First-principles data

- BaSrZn2O2S2 [No. 38], -1.5% (001) biaxial strain: GGA-PBEsol cell length a 5.863 Å, b-axis lattice constant 3.794 Å, cell parameter along the c axis 12.72 Å, calculated density 5.302 g/cm^3, mean nearest-neighbor separation 2.235 Å, shortest center-to-vertex distance in the O coordination polyhedron 1.964 Å